Pt(c-CCHCHCHCH)(CH3)3* → Pt(CH3)3* + c-CCHCHCHCH* on Pt(111); optB88-vdW//rev-vdW-DF2 (remark: the same calculation in rev-vdW-DF2 missed its lab check; an adsorbate's ring lies on the surface, and has nearly left its metal; a pose with a barely broken bond is lower; the saddle has no imaginary mode on a rigid slab); activation barrier from the adsorbed reactant: 0.21 eV